Calculated properties

## second transition state in the aqueous cleavage of the P-O bond of PO(OH)2-OPO(OH)2 (a cluster model of phosphosilicate glass) by acid hydrolysis with H3O⁺, 3 further explicit waters, etchant at 1 mol/L, associative path; at this point: P-O breaks and 3 H transfers
ωB97M-V/SMD//B3LYP-D4 results
P-O Wiberg bond order (bond to the leaving group): 0.27
IAO charge on the central P atom: 2.26 e
net atomic charge of the leaving O from IAO population analysis: -1.03 e

## third transition state in the aqueous cleavage of the P-O bond of PH(O)(OCH2CH3)-OCH2CH3 by acid hydrolysis with H3O⁺, 3 further explicit waters, etchant at 1 mol/L, associative path; at this point: P-O breaks and H transfer
ωB97M-V/SMD//B3LYP-D4 results
P-O Wiberg bond order (bond to the leaving group): 0.44
IAO charge on the central P atom: 1.94 e
net atomic charge of the leaving O from IAO population analysis: -0.64 e

## first transition state in the aqueous cleavage of the P-O bond of [PH(O)2-OCH2CH3]⁻ by OH⁻, 3 further explicit waters, etchant at 1 mol/L, associative path; at this point: P-O forms
ωB97M-V/SMD//B3LYP-D4 results
remark: continuum solvation is poor at so high a charge
P-O Wiberg bond order (bond to the leaving group): 0.49
IAO charge on the central P atom: 1.90 e
net atomic charge of the leaving O from IAO population analysis: -0.73 e
bond order (Wiberg) of the nascent P–O bond: 0.34

## first intermediate in the aqueous cleavage of the P-O bond of PO(OH)2-OPO(OH)2 (a cluster model of phosphosilicate glass) by HF with H3O⁺, 3 further explicit waters, etchant at 1 mol/L, its parts already together, associative path; at this point: adduct
ωB97M-V/SMD//B3LYP-D4 results
P-O Wiberg bond order (bond to the leaving group): 0.51
IAO charge on the central P atom: 2.26 e
net atomic charge of the leaving O from IAO population analysis: -0.96 e
Wiberg bond order of the new P–F bond: 0.48

## first transition state in the aqueous cleavage of the P-O bond of PO(OH)2-OPO(OH)2 (a cluster model of phosphosilicate glass) by F⁻, 3 further explicit waters, etchant at 1 mol/L, associative path; at this point: P-F forms and H transfer
ωB97M-V/SMD//B3LYP-D4 results
P-O Wiberg bond order (bond to the leaving group): 0.58
IAO charge on the central P atom: 2.23 e
net atomic charge of the leaving O from IAO population analysis: -0.96 e
bond order (Wiberg) of the nascent P–F bond: 0.29

## second transition state in the aqueous cleavage of the P-O bond of PO(OH)2-OSi(OH)3 (a cluster model of phosphosilicate glass) by HF2⁻, 3 further explicit waters, etchant at 1 mol/L, associative path; at this point: P-O breaks and 3 H transfers
ωB97M-V/SMD//B3LYP-D4 results
P-O Wiberg bond order (bond to the leaving group): 0.30
IAO charge on the central P atom: 2.26 e
net atomic charge of the leaving O from IAO population analysis: -0.99 e

## transition state in the aqueous cleavage of the P-O bond of [P(O)(OH)2-OP(O)2(OH)]⁻ by water, 3 further explicit waters, in pure water, direct path with no adduct; at this point: P-O forms and P-O breaks
ωB97M-V/SMD//B3LYP-D4 results
P-O Wiberg bond order (bond to the leaving group): 0.12
IAO charge on the central P atom: 2.16 e
net atomic charge of the leaving O from IAO population analysis: -1.02 e
bond order (Wiberg) of the nascent P–O bond: 0.09

## second transition state in the aqueous cleavage of the P-O bond of PO(OH)2-OSi(OH)3 (a cluster model of phosphosilicate glass) by HF, 3 further explicit waters, etchant at 1 mol/L, associative path; at this point: P-O breaks and 2 H transfers
ωB97M-V/SMD//B3LYP-D4 results
P-O Wiberg bond order (bond to the leaving group): 0.27
IAO charge on the central P atom: 2.27 e
net atomic charge of the leaving O from IAO population analysis: -1.06 e